First-principles data

| Compound | Symmetry | Theory | Magnetic moment [μB/atom] |
|---|---|---|---|
| LiNb2Se4 | Pnnm | r2SCAN | 0.00 |